Computed values

Al4Ti2Hf (space group I4/mmm), (101) slab, 16.6 Å slab | SOGGA | density of states within about 0.2 eV of the Fermi level 0.861 states/eV per atom
BiIrO4 (space group P2_1/c), (001) slab, 7.3 Å slab | DFT (r2SCAN) | density of states within about 0.2 eV of the Fermi level 0.583 states/eV per atom
BaSrZnAl (space group R3m), (11-20) surface, 6.7 Å film | HSE12 | density of states within about 0.2 eV of the Fermi level 0.814 states/eV per atom
1T-titanium ditelluride (space group P-3m1) | r2SCAN+D3(BJ) | density of states within about 0.2 eV of the Fermi level 0.421 states/eV per atom | mean Fermi velocity 4.035 10⁵ m/s
Zn4Ru (space group I4/m), (110) slab, 4.4 Å slab | DFT (PBEsol) | density of states within about 0.2 eV of the Fermi level 0.561 states/eV per atom
CoBaGe (space group P4/nmm) | HSEsol | density of states within about 0.2 eV of the Fermi level 0.424 states/eV per atom | spin polarisation near the Fermi level -42.44 % | largest spin moment on one atom 0.047 μB
WNb2CN2 (space group P-6m2), (11-20) slab, 8.8 Å slab | r2SCAN+SOC | density of states within about 0.2 eV of the Fermi level 0.404 states/eV per atom
Sc2RhPd (space group P4/mmm) | r2SCAN+SOC | density of states within about 0.2 eV of the Fermi level 0.503 states/eV per atom | mean Fermi velocity 5.651 10⁵ m/s